compound, symmetry, system, theory, formation energy [eV]
MnPdSrGe₂, "I4̄m2, tetragonal", "neutral vacant Pd site (Va(Pd)), 25-atom cell, μ_i = μ_i(pure element)", SevenNet-l3i5 (machine-learned potential), 1.6
Al₃N₂As, "P3m1, trigonal", "neutral vacant N site (Va(N)) (site 1 of 4), 48-atom cell, μ_i = μ_i(pure element)", PET-MAD-S 1.6 (machine-learned potential), 4.2